Compound & Space group & Case & Theory & Result \\
\hline
AsBMg$_3$O$_3$ & P6$_3$/mmc, hexagonal & - & HSE06 & theoretical E$_g$^dir 1.503 eV \\
A15 Mo$_3$Sn & - & biaxially strained by +1.6% in the (110) plane, cell otherwise fixed & PBEsol+DMFT & largest paramagnetic-state d-shell local moment at long times 0.081 μB; instantaneous d-shell moment (maximum over sites) 1.777 μB; mass enhancement factor 1.127 \\
Ag$_2$GeS$_3$TeZn & Cm, monoclinic & - & HSE06 & theoretical E$_{gap}$ 1.09 eV \\
W2Cu3Zn & P4/mmm & - & MS2 & enthalpy of formation 0.20 eV atom⁻¹ \\